DFT results

Calculations on a surface Zn atom (bonded to H and 2 O; 0.3 Å above the adsorbate-free surface's top heavy atom) beside reacted Si2H6 (split into H4Si2 (on O and Zn) and 2 × H (on Zn)) on bare wurtzite ZnO(10-10) (coverage 0.75 per nm²) with HSE06 ΔSCF on r2SCAN+rVV10 geometries (remark: its lab check passed, but had no case like this; other products may be lower) yield a zinc 2p3/2 core-electron binding energy shift (ΔCEBE) from the same level in the substrate of 0.38 eV.

Calculations on a Zn atom (bonded to 3 O of the surface) of the adsorbed product of the step O-H* + O-ZnEt* → (O)2Zn* + C2H6 (earlier: ZnEt2 binds at O-H and loses Et as C2H6) on hydroxylated α-Al₂O₃(0001) surface with 15.3 bridging OH groups per nm² (surface coverage 0.73 nm⁻²) with HSE06 ΔSCF on r2SCAN+rVV10 geometries (remark: not checked against measurements; the product may have lower forms) yield a Zn 2p3/2 core-level shift vs. Zn bonded to 2 C in gas-phase diethylzinc of -2.56 eV.

With HSE06 ΔSCF on r2SCAN+rVV10 geometries, we obtain for a surface Zn atom (bonded to 4 O; 2.6 Å below the adsorbate-free surface's top heavy atom) beside reacted Zr(NEtMe)4 (turned into C12H33N4Zr (with H from the slab, on Ga and O)) on a-InGaZnO₄ functionalized with OH at 6.9 groups/nm² (surface coverage 0.43 nm⁻²) (remark: its lab check passed, but had no case like this; one small patch, and a learned potential made the glass; the surface is metastable, as it has a lower form; other products may be lower) a zinc 2p3/2 core-electron binding energy shift (ΔCEBE) from the same level in the substrate of 0.27 eV.

Calculations on a Zn atom (in C2H5Zn; bonded to C, and to 3 O of the surface) of the adsorbed product of the step O-H* + ZnEt2 → O-ZnEt* + C2H6 on hydroxylated m-ZrO₂(-111) with 2.3 terminal OH, 2.3 bridging OH and 2.3 H₂O per nm² (surface coverage 0.75 nm⁻²) with r2SCAN ΔSCF on r2SCAN+rVV10 geometries (remark: not checked against measurements; the product may have lower forms) yield a Zn 2p3/2 core-level shift vs. Zn bonded to 2 C in gas-phase diethylzinc of -2.28 eV, an initial-state part of the Zn 2p3/2 shift (relative to Zn bonded to 2 C in gaseous ZnEt2) of -1.28 eV and a final-state (screening) part of the Zn 2p3/2 shift (relative to Zn bonded to 2 C in gaseous ZnEt2) of -1.00 eV.